[GGA-PBEsol] a 5-atom Co cluster on bare monoclinic HfO2(-111), lowest form found, unreacted with the surface (remark: the same calculation in r2SCAN+rVV10 missed its lab check; rests on an intact structure that is metastable against reacting with the surface): average adatom–adatom binding energy per atom of the cluster, isolated-adatom reference (positive = attractive) = 1.75 eV, detachment energy of one atom to an isolated adatom = 2.16 eV
[r2SCAN+rVV10] Ru_6/TiC(100) (clean surface), lowest form found, unreacted with the surface (remark: this method missed its lab check): average adatom–adatom binding energy per atom of the cluster, isolated-adatom reference (positive = attractive) = 1.09 eV, detachment energy of one atom to an isolated adatom = 2.04 eV, energy per metal atom referenced to the bulk phase of the metal = 1.28 eV, binding energy per atom relative to free atoms (positive = bound) = 5.39 eV, energy cost of dividing into two surface-bound clusters with 4 and 2 atoms = 1.92 eV